Computed values

Task: estimate the rev-vdW-DF2 result for the band of the umbrella of CH3 bonded to N (mixed with the antisymmetric deformation of CH3 bonded to Si; 2 modes per cell) at the reacting site after the step SiMe3(NMe2) → SiMe3* + NMe2* on bare Cu(110) (1.1 nm² cell) (remark: not checked against measurements; the product may have lower forms).
Answer: surface-normal component of the infrared intensity per cell 0.7 km/mol

Task: estimate the r²SCAN result for a Si dangling bond (backed by two Si and one Ge, a centre of the Pb family) near the interface of SiO$_2$ on pseudomorphic Si$_{0.75}$Ge$_{0.25}$(001) with the in-plane lattice constant of Si (0.9 Å into the Si0.75Ge0.25 from interface 1, total charge +1, reaction: Si-H → bare Si + H on a nearby anion) (remark: one path at one site in one model; the same calculation in HSE06 missed its lab check).
Answer: final-state energy vs. neutral passivated site plus a hole at E$_V$ of Si$_{0.75}$Ge$_{0.25}$ 2.13 eV